Ir(C2H4)Cp adsorbed on Si-terminated IrSi(011) (axes b < a < c) by rev-vdW-DF2 -> d_min(Ir–Si), adsorbate Ir to surface Si 2.47 Å, minimum Ir-Ir bond length between adsorbate and surface 3.02 Å, maximum Ir-C bond length within the adsorbate 2.40 Å, longest carbon-carbon bond length in the adsorbate 1.44 Å